Simulation summary

formula & symmetry & system & theory & remark & result & experiment \\
\hline
Nb$_{2}$Zr$_{2}$TiHfN$_{6}$ & Amm2 & - & PET-MAD-S 1.6 (machine-learned potential) & doubtful: the cell and its end members may not have kept one structure & energy of mixing from HfZrNbN3 and TiZrNbN3 in the I4mm structure 5.874 meV/atom & - \\
ZrSi2-type hafnium disilicide & - & neutral vacancy on the Si sublattice (next to 6 Hf and 2 Si), 30-atom simulation cell & WC & - & density of states within about 0.4 eV of the Fermi level 0.241 states/eV per atom & - \\
As2S2Se & I41md & - & PBEsol+D3 & doubtful: it relaxed to a cell whose proportions differ from the given one's by over 8% & formation energy -0.01 eV per atom & - \\
Mo$_{4}$S$_{5}$Se$_{3}$ & P3m1 & neutral vacancy on the Se sublattice (site 1 of 3), 36 atoms per supercell, pure elements as reference & RPBE & doubtful: it includes the strain energy of another functional's geometry & formation energy 1.74 eV & - \\
Cd$_{8}$S$_{7}$Se & Cmmm & neutral vacancy on the S sublattice (site 2 of 3), 32-atom simulation cell & r2SCAN & - & mean outward shift of the defect site's first shell of neighbours 0.075 Å; largest shift of a host atom 0.137 Å & - \\
PtSSe & P3m1 & - & PBE+D3(BJ) & - & density of states within about 0.4 eV of the Fermi level 0.197 states/eV per atom & - \\
InBNP & R3m & - & HSE06 & - & calculated band gap 0.83 eV & - \\
BiSbI$_{6}$ & R3 & free-standing 2D crystal, 3 ML & HSE06@PBE & - & calculated smallest direct gap 2.787 eV & - \\
Sn$_{2}$Li$_{7}$ & Cmmm & neutral vacancy on the Li sublattice (site 1 of 6), 36-atom host supercell, Sn-rich regime & PBEsol & - & formation energy 0.31 eV & - \\
Sc$_{4}$BaSi$_{3}$ & P4/mmm & - & PBE & - & density of states within about 0.4 eV of the Fermi level 0.764 states/eV per atom & - \\
wurtzite-derived zinc silicon nitride & - & (010) slab, 15.8 Å slab & PET-MAD-S 1.6 (machine-learned potential) & - & surface energy 2.15 J/m² & - \\
Al$_{5}$Mo & R-3c & W at the Mo position, doped with 25% tungsten & PBE & - & density of states within about 0.4 eV of the Fermi level 0.254 states/eV per atom & - \\
FeCoNiAl & P4mm & - & PET-OMat-S (machine-learned potential) & without LO-TO splitting & highest zone-center phonon 331 cm⁻¹ & - \\
NiAl & R-3m & - & PBE & - & lattice constant a 2.732 Å; lattice constant c 11.70 Å & - \\
NbInTl$_{4}$S$_{6}$ & Cm & P at the S position (site 1 of 6), doped with 8.33% phosphorus & rev-vdW-DF2 & - & calculated widest gap near the Fermi level 0.624 eV; calculated gap between filled and empty levels 0.000 eV & - \\
MoP (molybdenum monophosphide) & P3m1 & Se at the P position, sublattice concentration 1/18 & r2SCAN & - & substitution energy 1.45 eV & - \\
sapphire (aluminum(III) oxide) & - & neutral vacancy on the Al sublattice, 40-atom simulation cell & LDA & - & net spin moment of the cell 3 μB; largest spin moment on one atom 0.352 μB & - \\
ZnTa$_{2}$Se$_{5}$ & - & free-standing 2D crystal & PBEsol & - & density of states within about 0.4 eV of the Fermi level 0.524 states/eV per atom & - \\
PbSn$_{3}$MgSe$_{3}$Te$_{2}$ & Cm & - & PBE & - & density 6.084 g/cm³; mean distance to the nearest neighbour 2.882 Å; lattice constant a 13.76 Å; lattice constant b 6.226 Å; lattice constant c 9.721 Å; β of the conventional cell 134.9 ° & - \\
SnPbSeTe & R3m & (11-20) slab, 4.4 Å slab & PBE & doubtful: it includes the strain energy of another functional's geometry & surface energy 0.16 J/m² & - \\
CuPt-ordered GaInSb$_{2}$ & - & (11-20) slab, 4.5 Å slab & PBEsol & - & calculated smallest direct gap 1.296 eV & bulk Ga0.5In0.5Sb (alloy, F-43m): band gap 0.43 eV \\
Sb2SSeTe & P21/m & - & HSEsol & - & calculated band gap 0.22 eV & - \\
MoW$_{3}$B$_{8}$ & P3m1 & - & PBEsol & - & lattice constant a 3.003 Å; lattice constant c 13.91 Å & - \\
SnGeN$_{2}$ & Ima2 & (010) slab, 7.7 Å slab & PBE & - & ionization energy 4.67 eV & - \\